Relaxed structures from a DFT study of interstitial Ru in Ge4Se3S (P-1)

They can include metastable forms and reference structures, such as a clean host or a free molecule. Learned potentials proposed many of the starting structures, and made any amorphous part.

A periodic cell (Ge32RuS8Se24, charge +4), relaxed in HSE06 with forces of up to 0.13 eV/Å left:
65
Lattice="-11.7588 0.0165 -0.0215 3.5389 -2.9523 -10.8487 -3.7098 -11.5476 0.0072" pbc="T T T"
Ge -11.82 -13.384 -9.762
Ge -6.985 -7.718 -9.596
Ge -1.122 -7.686 -9.619
Ge -5.724 -13.397 -9.509
Ge -4.45 -4.801 -9.473
Ge -3.427 -10.534 -9.376
Ge -9.528 -10.664 -9.321
Se -9.507 -8.097 -9.274
Se -3.622 -7.99 -9.31
Se -6.997 -5.164 -9.35
Ge 1.429 -4.673 -9.298
Se -8.226 -13.808 -9.249
Se -5.972 -10.904 -9.242
Se -1.092 -5.152 -9.206
Se -2.352 -13.682 -8.763
Se -0.29 -11.101 -8.769
Se -7.51 -2.335 -7.243
Se -6.568 -7.982 -7.098
S -9.859 -5.253 -7.061
S -4.089 -5.142 -7.103
S -8.88 -10.944 -7.047
Se -0.645 -7.94 -6.999
S -3.211 -10.739 -6.907
Se -1.738 -2.292 -6.9
Ge -6.504 -10.528 -6.78
Ge -9.814 -7.66 -6.788
Ge -4.055 -7.537 -6.825
Ge -7.491 -4.89 -6.831
Ge -8.752 -13.33 -6.745
Ru -1.407 -12.382 -6.715
Ge -1.723 -4.858 -6.748
Ge -1.179 -10.049 -5.996
Ge 0.349 -1.959 -5.723
Ge -8.679 -1.317 -4.43
Ge -10.212 -9.796 -4.26
Ge -4.505 -9.657 -4.309
Ge -7.891 -6.975 -4.246
Ge -2.12 -6.652 -4.221
Ge -5.381 -4.067 -4.191
Ge -3.21 -1.267 -4.218
Ge -11.052 -3.934 -4.089
S -2.069 -9.2 -3.978
Se -11.283 -6.342 -3.999
Se -10.067 -12.346 -3.945
Se -4.419 -12.229 -3.855
S -7.883 -9.399 -3.92
Se -5.372 -6.601 -3.883
S -8.752 -3.597 -3.906
S -3.004 -3.665 -3.833
Se -9.367 -0.68 -2.115
Se -10.754 -9.3 -1.822
Se -11.78 -3.568 -1.789
Se -4.903 -9.433 -1.749
Se -8.334 -6.491 -1.736
Se -2.463 -6.521 -1.687
Se -5.86 -3.667 -1.668
Se -3.52 -0.743 -1.712
Ge -13.209 -9.731 -1.599
Ge -7.434 -9.752 -1.533
Ge -2.605 -3.978 -1.47
Ge -4.98 -6.906 -1.388
Ge -10.831 -6.764 -1.429
Ge -8.357 -3.993 -1.363
Ge -5.992 -1.152 -1.342
Ge -0.013 -1.094 -1.343

A periodic cell (Ge32RuS8Se24, charge +3, net moment 1 μB), relaxed in HSE06 with forces of up to 0.10 eV/Å left:
65
Lattice="-11.7588 0.0165 -0.0215 3.5389 -2.9523 -10.8487 -3.7098 -11.5476 0.0072" pbc="T T T"
Ge -11.809 -13.375 -9.782
Ge -6.972 -7.74 -9.588
Ge -1.097 -7.655 -9.611
Ge -5.746 -13.412 -9.518
Ge -4.462 -4.81 -9.477
Ge -9.484 -10.65 -9.36
Ge -3.389 -10.552 -9.333
Se -9.49 -8.078 -9.28
Se -3.599 -8.004 -9.302
Se -6.998 -5.193 -9.345
Ge 1.415 -4.656 -9.338
Se -8.249 -13.819 -9.234
Se -5.948 -10.919 -9.245
Se -1.111 -5.111 -9.242
Se -2.374 -13.665 -8.85
Se -0.215 -11.066 -8.853
Se -7.54 -2.381 -7.263
S -8.873 -10.941 -7.059
Se -6.552 -8.008 -7.091
S -9.877 -5.205 -7.086
S -4.086 -5.173 -7.113
Se -0.666 -7.863 -7.043
S -3.146 -10.751 -6.886
Se -1.777 -2.314 -6.909
Ge -6.484 -10.551 -6.782
Ge -9.869 -7.61 -6.801
Ge -4.042 -7.565 -6.828
Ge -7.501 -4.901 -6.836
Ge -1.719 -4.883 -6.773
Ge -8.787 -13.325 -6.729
Ru -1.478 -12.506 -6.744
Ge -1.035 -10.087 -6.029
Ge 0.313 -2.019 -5.737
Ge -8.738 -1.302 -4.406
Ge -4.463 -9.649 -4.298
Ge -10.199 -9.76 -4.247
Ge -7.878 -6.971 -4.227
Ge -2.129 -6.713 -4.207
Ge -5.392 -4.055 -4.186
Ge -3.222 -1.248 -4.205
Ge -11.077 -3.96 -4.078
Se -10.096 -12.321 -3.957
Se -11.282 -6.37 -3.997
Se -4.416 -12.244 -3.872
S -7.849 -9.383 -3.885
S -2.059 -9.202 -3.939
Se -5.362 -6.585 -3.859
S -8.782 -3.614 -3.877
S -3.023 -3.638 -3.82
Se -9.378 -0.654 -2.043
Se -10.756 -9.31 -1.791
Se -11.784 -3.57 -1.776
Se -4.881 -9.43 -1.736
Se -8.329 -6.489 -1.718
Se -2.457 -6.493 -1.676
Se -5.883 -3.645 -1.678
Se -3.529 -0.728 -1.709
Ge -13.231 -9.706 -1.561
Ge -7.41 -9.732 -1.509
Ge -2.606 -3.958 -1.457
Ge -4.96 -6.906 -1.353
Ge -10.824 -6.779 -1.418
Ge -8.38 -3.984 -1.377
Ge -6.01 -1.126 -1.366
Ge -0.028 -1.081 -1.354

A periodic cell (Ge32RuS8Se24, net moment 2 μB), relaxed in HSE06:
65
Lattice="-11.7588 0.0165 -0.0215 3.5389 -2.9523 -10.8487 -3.7098 -11.5476 0.0072" pbc="T T T"
Ge -7.002 -7.604 -9.577
Ge -5.858 -13.467 -9.499
Ge -1.17 -7.605 -9.507
Ge -11.707 -13.44 -9.438
Ge -9.282 -10.555 -9.389
Ge -3.344 -10.514 -9.381
Ge 1.307 -4.776 -9.419
Ge -4.538 -4.732 -9.352
Se -5.857 -10.924 -9.296
Se -9.49 -8.016 -9.3
Se -7.06 -5.106 -9.155
Se -2.467 -13.807 -9.123
Se -8.362 -13.745 -9.099
Se -0.004 -10.927 -9.086
Se -3.628 -7.998 -9.081
Se -1.213 -5.1 -9.144
S -2.953 -10.906 -7.006
S -8.714 -10.789 -6.987
Se -6.586 -8.06 -7.042
Se -0.661 -7.965 -6.983
S -9.977 -5.203 -7.05
S -4.126 -5.077 -6.976
Se -1.744 -2.175 -7.001
Ge -9.977 -7.552 -6.898
Se -7.63 -2.239 -6.935
Ge -6.303 -10.576 -6.816
Ge -7.603 -4.787 -6.656
Ge -2.94 -13.305 -6.626
Ge -12.355 -10.483 -6.627
Ge -1.739 -4.703 -6.631
Ge -8.825 -13.277 -6.538
Ge -4.094 -7.476 -6.511
Ru -8.533 -8.789 -5.437
Ge -10.383 -9.669 -4.168
Ge -7.978 -6.788 -4.212
Ge -12.738 -12.638 -4.078
Ge -4.48 -9.679 -4.064
Ge -5.361 -3.974 -4.132
Ge 0.34 -3.892 -4.05
Ge -6.908 -12.459 -4.043
Ge -2.059 -6.955 -4.048
S -7.149 -9.894 -3.874
Se -5.468 -6.523 -3.858
Se -10.207 -12.187 -3.84
Se -4.354 -12.216 -3.816
Se -11.346 -6.397 -3.813
S -3.043 -3.654 -3.786
S -9.015 -3.497 -3.785
S -1.868 -9.331 -3.75
Se -8.378 -6.447 -1.761
Se -10.642 -9.326 -1.708
Se -6.011 -3.567 -1.663
Se -2.5 -6.499 -1.582
Se -11.916 -3.513 -1.607
Se -9.448 -0.651 -1.599
Ge -7.311 -9.746 -1.519
Ge -13.213 -9.639 -1.456
Se -4.751 -9.39 -1.531
Ge -8.521 -3.903 -1.461
Ge -2.696 -3.932 -1.468
Se -3.533 -0.77 -1.512
Ge -10.844 -6.82 -1.356
Ge -4.972 -6.877 -1.315
Ge -6.055 -1.046 -1.319
Ge -0.211 -0.994 -1.324

A periodic cell (Ge32RuS8Se24, charge +2), relaxed in DD-RSH-CAM:
65
Lattice="-11.7588 0.0165 -0.0215 3.5389 -2.9523 -10.8487 -3.7098 -11.5476 0.0072" pbc="T T T"
Ge -11.848 -13.355 -9.686
Ge -6.023 -13.372 -9.581
Ge -3.516 -10.598 -9.533
Ge -0.992 -7.662 -9.54
Ge -6.971 -7.644 -9.494
Ge 1.35 -4.742 -9.489
Se -2.589 -13.758 -9.416
Ge -9.353 -10.485 -9.402
Ge -4.506 -4.719 -9.416
Se -7 -5.125 -9.302
Se -6.051 -10.863 -9.233
Se -0.126 -10.861 -9.228
Se -3.532 -8.048 -9.223
Se -1.14 -5.128 -9.224
Se -8.493 -13.748 -9.144
Se -9.468 -7.938 -9.133
S -3.068 -10.95 -7.134
S -4.058 -5.102 -7.051
S -9.86 -4.939 -7.089
Se -7.747 -2.26 -7.139
Se -1.8 -2.173 -7.069
Ge -3.085 -13.281 -7.026
S -8.94 -10.846 -7.019
Se -0.701 -7.994 -7.006
Se -6.56 -7.929 -7.002
Ge -7.461 -4.762 -6.811
Ge -0.652 -10.554 -6.746
Ge -6.538 -10.486 -6.709
Ge -1.674 -4.742 -6.737
Ge -8.93 -13.238 -6.582
Ge -4.07 -7.476 -6.633
Ge -9.969 -7.438 -6.592
Ru -9.694 -2.956 -5.656
Ge -10.275 -9.724 -4.18
Ge -3.141 -1.167 -4.171
Ge -4.448 -9.696 -4.138
Ge -7.933 -6.895 -4.101
Ge -2.091 -6.885 -4.127
Ge -5.466 -3.965 -4.098
Se -10.218 -12.307 -3.85
Se -4.384 -12.217 -3.876
Se -11.26 -6.468 -3.851
Se -5.397 -6.504 -3.864
Ge -10.957 -4.039 -3.928
Ge -8.845 -1.497 -3.945
S -7.91 -9.352 -3.823
S -2.043 -9.304 -3.835
S -3.029 -3.576 -3.826
S -8.561 -3.848 -3.599
Se -10.836 -9.353 -1.692
Se -4.953 -9.344 -1.653
Se -11.795 -3.548 -1.703
Se -9.484 -0.69 -1.735
Se -3.579 -0.702 -1.688
Se -2.468 -6.453 -1.628
Ge -13.353 -9.659 -1.526
Se -8.282 -6.625 -1.536
Ge -2.619 -3.907 -1.48
Se -5.77 -3.647 -1.538
Ge -7.486 -9.698 -1.45
Ge -0.233 -1.028 -1.416
Ge -10.817 -6.852 -1.269
Ge -4.981 -6.823 -1.342
Ge -6.021 -1.129 -1.271
Ge -8.149 -4.209 -0.761

A periodic cell (Ge32RuS8Se24, charge +1, net moment 1 μB), relaxed in DD-RSH-CAM with forces of up to 0.17 eV/Å left:
65
Lattice="-11.7588 0.0165 -0.0215 3.5389 -2.9523 -10.8487 -3.7098 -11.5476 0.0072" pbc="T T T"
Ge -7.02 -7.597 -9.613
Ge -11.711 -13.454 -9.456
Ge -5.848 -13.462 -9.487
Ge -1.209 -7.605 -9.527
Ge 1.288 -4.766 -9.453
Ge -9.28 -10.548 -9.415
Ge -3.36 -10.501 -9.375
Se -9.512 -8 -9.354
Ge -4.547 -4.742 -9.351
Se -5.865 -10.918 -9.282
Se -7.076 -5.1 -9.166
Se -1.24 -5.096 -9.169
Se -2.476 -13.792 -9.143
Se -8.365 -13.744 -9.119
Se -0.017 -10.932 -9.142
Se -3.668 -7.985 -9.071
Se -6.613 -8.06 -7.059
S -10.015 -5.192 -7.076
S -2.93 -10.907 -7.003
S -8.725 -10.773 -7.015
Se -0.68 -7.964 -7.01
Ge -10.013 -7.536 -6.961
S -4.138 -5.062 -6.966
Se -1.745 -2.169 -6.986
Se -7.637 -2.225 -6.937
Ge -6.313 -10.574 -6.799
Ge -12.324 -10.515 -6.689
Ge -7.638 -4.771 -6.673
Ge -8.819 -13.267 -6.575
Ge -2.932 -13.308 -6.634
Ge -1.738 -4.706 -6.646
Ge -4.118 -7.453 -6.484
Ru -8.522 -8.7 -5.518
Ge -7.968 -6.695 -4.283
Ge -5.368 -3.966 -4.155
Ge -12.801 -12.611 -4.083
Ge -6.873 -12.603 -4.064
Ge -4.354 -9.716 -4.052
Ge -2.075 -6.912 -4.079
Ge 0.326 -3.885 -4.065
Ge -9.852 -9.829 -3.881
Se -5.465 -6.509 -3.877
Se -10.21 -12.236 -3.796
Se -4.326 -12.246 -3.794
S -7.391 -9.925 -3.779
S -1.913 -9.326 -3.761
Se -11.366 -6.398 -3.825
S -3.034 -3.64 -3.775
S -9.032 -3.468 -3.793
Se -8.375 -6.435 -1.802
Se -6.012 -3.59 -1.663
Se -10.656 -9.342 -1.638
Se -2.51 -6.482 -1.602
Se -11.915 -3.532 -1.6
Se -9.45 -0.639 -1.584
Se -4.733 -9.379 -1.536
Ge -8.532 -3.894 -1.462
Se -3.496 -0.788 -1.507
Ge -7.258 -9.764 -1.376
Ge -13.263 -9.647 -1.445
Ge -10.837 -6.786 -1.374
Ge -2.697 -3.923 -1.426
Ge -4.985 -6.855 -1.312
Ge -0.214 -1.019 -1.281
Ge -6.016 -1.088 -1.238

A periodic cell (Ge32RuS8Se24), relaxed in DD-RSH-CAM with forces of up to 0.14 eV/Å left:
65
Lattice="-11.7588 0.0165 -0.0215 3.5389 -2.9523 -10.8487 -3.7098 -11.5476 0.0072" pbc="T T T"
Ge -7.005 -7.606 -9.61
Ge -5.846 -13.466 -9.488
Ge -1.202 -7.613 -9.524
Ge -11.708 -13.442 -9.434
Ge -9.279 -10.566 -9.435
Ge -3.381 -10.498 -9.397
Ge -4.538 -4.779 -9.38
Ge 1.324 -4.788 -9.421
Se -5.884 -10.92 -9.264
Se -9.497 -8.014 -9.331
Se -8.361 -13.778 -9.158
Se -0.023 -10.916 -9.153
Se -7.062 -5.115 -9.234
Se -1.212 -5.101 -9.165
Se -2.466 -13.811 -9.13
Se -3.667 -7.99 -9.069
S -9.966 -5.202 -7.053
S -2.93 -10.909 -7.015
S -8.767 -10.821 -7.046
Se -6.616 -8.051 -7.032
Se -0.667 -7.968 -7.01
S -4.129 -5.077 -6.975
Se -1.744 -2.178 -6.989
Ge -9.992 -7.555 -6.925
Se -7.633 -2.195 -6.931
Ge -6.369 -10.567 -6.777
Ge -12.323 -10.525 -6.693
Ge -7.576 -4.784 -6.651
Ge -8.814 -13.279 -6.621
Ge -2.93 -13.302 -6.631
Ge -1.736 -4.716 -6.645
Ge -4.119 -7.462 -6.454
Ru -8.507 -8.708 -5.47
Ge -8.131 -6.597 -4.401
Ge -5.358 -4.028 -4.164
Ge -12.814 -12.592 -4.067
Ge -6.888 -12.575 -4.064
Ge -2.081 -6.897 -4.068
Ge 0.333 -3.87 -4.072
Ge -4.383 -9.704 -4.038
Ge -9.851 -9.812 -3.864
Se -5.48 -6.544 -3.884
Se -10.214 -12.222 -3.782
Se -4.337 -12.235 -3.786
S -7.344 -9.925 -3.783
S -1.919 -9.309 -3.753
Se -11.359 -6.383 -3.817
S -3.027 -3.642 -3.778
S -9.04 -3.428 -3.783
Se -8.38 -6.438 -1.789
Se -6.013 -3.599 -1.673
Se -10.654 -9.336 -1.625
Se -2.501 -6.476 -1.598
Se -11.914 -3.533 -1.609
Se -9.456 -0.608 -1.579
Se -4.727 -9.37 -1.525
Ge -8.536 -3.92 -1.452
Se -3.495 -0.785 -1.506
Ge -7.261 -9.756 -1.394
Ge -13.272 -9.623 -1.441
Ge -10.817 -6.772 -1.352
Ge -4.988 -6.833 -1.362
Ge -2.699 -3.92 -1.437
Ge -0.213 -1.02 -1.268
Ge -6.016 -1.102 -1.239

A periodic cell (Ge32RuS8Se24, charge -1, net moment 1 μB), relaxed in DD-RSH-CAM with forces of up to 0.18 eV/Å left:
65
Lattice="-11.7588 0.0165 -0.0215 3.5389 -2.9523 -10.8487 -3.7098 -11.5476 0.0072" pbc="T T T"
Ge -5.892 -13.367 -9.591
Ge -11.746 -13.429 -9.499
Ge -6.925 -7.741 -9.501
Ge -1.086 -7.651 -9.505
Ge -9.416 -10.602 -9.414
Ge -3.523 -10.481 -9.361
Ge -4.462 -4.785 -9.397
Ge 1.362 -4.789 -9.382
Se -6.074 -10.857 -9.276
Se -3.615 -7.911 -9.328
Se -8.375 -13.762 -9.243
Se -9.457 -8.066 -9.239
Se -7.001 -5.193 -9.24
Se -1.148 -5.125 -9.162
Se -2.474 -13.799 -9.071
Se -0.152 -10.945 -9.007
S -8.829 -11.022 -7.073
S -9.918 -5.168 -7.06
S -4.112 -5.042 -7.066
S -3.645 -10.306 -6.977
Se -0.676 -8.082 -6.978
Se -6.453 -8.043 -6.991
Se -7.544 -2.326 -7.04
Se -1.701 -2.175 -7.028
Ge -3.909 -7.738 -6.765
Ge -9.926 -7.567 -6.754
Ge -7.503 -4.847 -6.754
Ge -6.1 -10.576 -6.708
Ge -1.787 -4.716 -6.694
Ge -5.041 -1.908 -6.75
Ge 0.792 -1.934 -6.611
Ge -12.215 -10.662 -6.536
Ru -2.4 -11.474 -5.389
Ge -10.054 -10.125 -5.183
Ge -1.995 -7.014 -4.274
Ge -7.793 -7.082 -4.181
Ge -5.413 -3.965 -4.171
Ge 0.42 -3.962 -4.182
Ge -3.104 -1.14 -4.197
Se -10.239 -12.406 -4.001
Ge -8.983 -1.171 -3.982
Ge -4.586 -9.585 -3.936
Se -11.245 -6.46 -3.902
S -2.115 -9.457 -3.805
S -7.563 -9.386 -3.784
Se -5.305 -6.482 -3.801
S -3.039 -3.554 -3.819
S -8.975 -3.524 -3.816
Se -4.323 -12.125 -3.745
Se -10.764 -9.355 -1.829
Se -8.326 -6.49 -1.684
Se -2.425 -6.474 -1.695
Se -11.848 -3.545 -1.691
Se -5.967 -3.536 -1.677
Se -3.553 -0.666 -1.679
Se -9.389 -0.689 -1.562
Ge -7.446 -9.638 -1.461
Ge -2.594 -3.946 -1.454
Ge -13.178 -9.659 -1.434
Se -4.886 -9.277 -1.425
Ge -10.844 -6.914 -1.371
Ge -8.475 -3.967 -1.426
Ge -6.048 -0.984 -1.434
Ge -4.925 -6.742 -1.292
Ge -0.127 -1.065 -1.241

A periodic cell (Ge32RuS8Se24, charge -2), relaxed in DD-RSH-CAM with forces of up to 0.12 eV/Å left:
65
Lattice="-11.7588 0.0165 -0.0215 3.5389 -2.9523 -10.8487 -3.7098 -11.5476 0.0072" pbc="T T T"
Ge -11.764 -13.445 -9.509
Ge -5.883 -13.399 -9.544
Ge -9.416 -10.627 -9.452
Ge -6.93 -7.745 -9.516
Ge -1.089 -7.63 -9.504
Ge -3.519 -10.496 -9.366
Ge -4.467 -4.794 -9.389
Ge 1.363 -4.763 -9.389
Se -8.381 -13.776 -9.253
Se -6.071 -10.876 -9.291
Se -9.457 -8.098 -9.252
Se -3.615 -7.918 -9.328
Se -7.007 -5.199 -9.232
Se -2.465 -13.798 -9.074
Se -1.152 -5.111 -9.15
Se -0.143 -10.951 -9.022
S -8.828 -11.044 -7.104
S -9.907 -5.208 -7.068
S -4.125 -5.045 -7.063
S -3.654 -10.325 -6.989
Se -6.456 -8.058 -7.004
Se -0.676 -8.074 -6.992
Se -7.551 -2.345 -7.037
Se -1.707 -2.138 -7.019
Ge -3.906 -7.78 -6.764
Ge -9.919 -7.587 -6.779
Ge -5.028 -1.932 -6.768
Ge -6.106 -10.6 -6.73
Ge -7.505 -4.864 -6.745
Ge -1.804 -4.651 -6.685
Ge -12.228 -10.659 -6.553
Ge 0.929 -2.04 -6.473
Ru -2.408 -11.474 -5.426
Ge -10.049 -10.145 -5.218
Ge -6.817 -12.665 -4.201
Ge -7.786 -7.092 -4.184
Ge -1.998 -6.992 -4.222
Ge -5.412 -3.953 -4.168
Ge 0.357 -3.944 -4.192
Se -10.245 -12.417 -4.007
Ge -8.998 -1.155 -4.008
Ge -4.539 -9.574 -3.945
Se -11.256 -6.476 -3.899
Se -4.316 -12.117 -3.765
S -7.537 -9.385 -3.775
S -2.076 -9.41 -3.768
Se -5.303 -6.472 -3.792
S -9.026 -3.517 -3.837
S -3.044 -3.531 -3.812
Se -10.753 -9.371 -1.823
Se -8.333 -6.477 -1.697
Se -2.429 -6.434 -1.653
Se -5.998 -3.527 -1.68
Se -3.545 -0.659 -1.675
Se -11.866 -3.52 -1.625
Se -9.399 -0.676 -1.574
Ge -8.512 -3.95 -1.455
Ge -13.171 -9.641 -1.414
Ge -7.416 -9.634 -1.448
Se -4.859 -9.267 -1.431
Ge -10.842 -6.928 -1.387
Ge -2.609 -3.903 -1.426
Ge -6.051 -0.966 -1.445
Ge -4.926 -6.731 -1.283
Ge -0.137 -1.042 -1.239

A periodic cell (Ge32RuS8Se24, charge +4), relaxed in DD-RSH-CAM:
65
Lattice="-11.7588 0.0165 -0.0215 3.5389 -2.9523 -10.8487 -3.7098 -11.5476 0.0072" pbc="T T T"
Ge -11.824 -13.379 -9.778
Ge -6.986 -7.719 -9.61
Ge -1.122 -7.686 -9.64
Ge -5.724 -13.399 -9.524
Ge -4.447 -4.804 -9.48
Ge -3.423 -10.537 -9.377
Se -6.997 -5.164 -9.355
Se -8.23 -13.809 -9.255
Ge -9.524 -10.666 -9.332
Se -9.51 -8.097 -9.275
Se -3.625 -7.99 -9.312
Ge 1.43 -4.674 -9.307
Se -5.974 -10.902 -9.242
Se -1.093 -5.148 -9.21
Se -2.356 -13.683 -8.77
Se -0.288 -11.092 -8.781
Se -7.51 -2.335 -7.244
Se -6.572 -7.978 -7.103
S -9.86 -5.251 -7.06
S -4.09 -5.14 -7.101
S -8.881 -10.944 -7.048
Se -0.645 -7.933 -7.01
S -3.201 -10.739 -6.903
Se -1.744 -2.285 -6.907
Ge -6.505 -10.527 -6.771
Ge -9.818 -7.658 -6.779
Ge -4.055 -7.535 -6.818
Ge -7.491 -4.89 -6.823
Ge -8.754 -13.331 -6.736
Ru -1.404 -12.383 -6.722
Ge -1.723 -4.855 -6.741
Ge -1.16 -10.048 -5.987
Ge 0.347 -1.952 -5.728
Ge -8.682 -1.32 -4.429
Ge -10.215 -9.796 -4.27
Ge -4.504 -9.661 -4.321
Ge -7.892 -6.977 -4.259
Ge -2.121 -6.654 -4.229
Ge -5.379 -4.069 -4.203
Ge -3.206 -1.267 -4.226
Ge -11.055 -3.942 -4.09
S -2.072 -9.2 -3.971
Se -11.283 -6.353 -3.991
Se -10.065 -12.348 -3.945
S -7.885 -9.403 -3.925
Se -5.37 -6.606 -3.881
S -8.751 -3.602 -3.903
Se -4.416 -12.229 -3.845
S -3.001 -3.667 -3.836
Se -9.367 -0.679 -2.103
Se -10.752 -9.301 -1.822
Se -11.781 -3.574 -1.779
Se -4.903 -9.435 -1.744
Se -8.332 -6.491 -1.739
Se -2.462 -6.523 -1.683
Se -5.857 -3.666 -1.669
Se -3.516 -0.742 -1.708
Ge -13.213 -9.727 -1.582
Ge -7.439 -9.748 -1.526
Ge -2.607 -3.976 -1.465
Ge -4.981 -6.907 -1.374
Ge -10.83 -6.766 -1.413
Ge -8.356 -3.991 -1.35
Ge -5.992 -1.148 -1.329
Ge -0.012 -1.096 -1.316

A periodic cell (Ge32RuS8Se24, charge +3, net moment 1 μB), relaxed in DD-RSH-CAM with forces of up to 0.15 eV/Å left:
65
Lattice="-11.7588 0.0165 -0.0215 3.5389 -2.9523 -10.8487 -3.7098 -11.5476 0.0072" pbc="T T T"
Ge -11.812 -13.366 -9.795
Ge -6.974 -7.741 -9.6
Ge -1.097 -7.657 -9.627
Ge -5.747 -13.414 -9.534
Ge -4.46 -4.812 -9.482
Ge -9.475 -10.649 -9.372
Ge -3.386 -10.556 -9.336
Se -9.492 -8.076 -9.282
Se -3.602 -8.004 -9.303
Se -6.998 -5.192 -9.35
Ge 1.416 -4.659 -9.344
Se -8.254 -13.819 -9.238
Se -5.948 -10.919 -9.247
Se -1.113 -5.109 -9.247
Se -2.378 -13.666 -8.856
Se -0.208 -11.049 -8.878
Se -7.54 -2.377 -7.264
S -8.875 -10.938 -7.059
Se -6.556 -8.003 -7.093
S -9.878 -5.204 -7.083
S -4.087 -5.173 -7.109
Se -0.668 -7.859 -7.045
S -3.143 -10.755 -6.884
Se -1.785 -2.309 -6.916
Ru -1.482 -12.508 -6.751
Ge -6.486 -10.551 -6.775
Ge -9.869 -7.608 -6.791
Ge -4.043 -7.565 -6.819
Ge -7.501 -4.898 -6.829
Ge -1.72 -4.883 -6.767
Ge -8.788 -13.323 -6.719
Ge -1.024 -10.083 -6.026
Ge 0.305 -2.015 -5.736
Ge -8.742 -1.309 -4.399
Ge -10.199 -9.76 -4.256
Ge -4.463 -9.649 -4.311
Ge -7.877 -6.972 -4.239
Ge -2.132 -6.711 -4.218
Ge -5.389 -4.057 -4.196
Ge -3.222 -1.247 -4.214
Ge -11.075 -3.971 -4.075
Se -10.097 -12.324 -3.959
Se -11.281 -6.381 -3.993
Se -4.417 -12.241 -3.861
S -7.848 -9.385 -3.891
S -2.06 -9.199 -3.942
Se -5.359 -6.59 -3.856
S -8.778 -3.624 -3.872
S -3.02 -3.638 -3.823
Se -9.376 -0.653 -2.028
Se -10.754 -9.313 -1.79
Se -11.785 -3.575 -1.766
Se -4.88 -9.432 -1.733
Se -8.326 -6.493 -1.718
Se -2.456 -6.494 -1.675
Se -5.878 -3.644 -1.677
Se -3.525 -0.728 -1.707
Ge -13.232 -9.7 -1.551
Ge -7.414 -9.73 -1.505
Ge -2.61 -3.955 -1.451
Ge -10.824 -6.782 -1.403
Ge -8.378 -3.986 -1.363
Ge -6.009 -1.123 -1.354
Ge -4.958 -6.906 -1.337
Ge -0.028 -1.082 -1.329

A periodic cell (Ge32RuS8Se24, net moment 2 μB), relaxed in DD-RSH-CAM:
65
Lattice="-11.7588 0.0165 -0.0215 3.5389 -2.9523 -10.8487 -3.7098 -11.5476 0.0072" pbc="T T T"
Ge -7 -7.605 -9.59
Ge -5.859 -13.469 -9.511
Ge -1.172 -7.606 -9.52
Ge -11.708 -13.441 -9.447
Ge -9.278 -10.562 -9.396
Ge -3.339 -10.518 -9.385
Ge 1.31 -4.777 -9.425
Ge -4.534 -4.736 -9.356
Se -5.856 -10.922 -9.301
Se -9.494 -8.018 -9.308
Se -7.059 -5.105 -9.155
Se -2.471 -13.805 -9.123
Se -8.365 -13.747 -9.104
Se -0.004 -10.927 -9.084
Se -3.631 -7.999 -9.085
Se -1.214 -5.1 -9.144
S -2.955 -10.905 -7.002
S -8.712 -10.795 -6.989
Se -6.586 -8.054 -7.046
Se -0.666 -7.963 -6.985
S -9.981 -5.199 -7.048
S -4.129 -5.075 -6.971
Se -1.749 -2.172 -7.003
Ge -9.979 -7.549 -6.902
Se -7.634 -2.237 -6.934
Ge -6.302 -10.574 -6.814
Ge -2.941 -13.302 -6.615
Ge -12.357 -10.482 -6.616
Ge -7.606 -4.786 -6.647
Ge -1.742 -4.702 -6.621
Ge -8.823 -13.277 -6.527
Ge -4.095 -7.476 -6.5
Ru -8.533 -8.792 -5.438
Ge -10.394 -9.675 -4.17
Ge -7.974 -6.777 -4.215
Ge -12.739 -12.64 -4.088
Ge -4.485 -9.678 -4.072
Ge -2.057 -6.956 -4.058
Ge -5.357 -3.973 -4.142
Ge 0.339 -3.893 -4.059
Ge -6.911 -12.456 -4.05
S -7.152 -9.892 -3.872
Se -5.463 -6.525 -3.856
Se -10.204 -12.191 -3.836
Se -4.352 -12.219 -3.816
S -1.871 -9.335 -3.755
Se -11.34 -6.402 -3.813
S -3.039 -3.648 -3.791
S -9.015 -3.499 -3.79
Se -8.372 -6.447 -1.755
Se -10.642 -9.33 -1.702
Se -6.009 -3.569 -1.662
Se -2.496 -6.498 -1.582
Se -11.914 -3.514 -1.606
Se -9.443 -0.652 -1.598
Ge -7.312 -9.746 -1.511
Ge -13.217 -9.638 -1.452
Se -4.748 -9.392 -1.528
Ge -8.523 -3.899 -1.456
Ge -2.697 -3.928 -1.466
Se -3.528 -0.772 -1.508
Ge -4.97 -6.876 -1.3
Ge -10.841 -6.819 -1.344
Ge -6.054 -1.046 -1.304
Ge -0.21 -0.993 -1.313
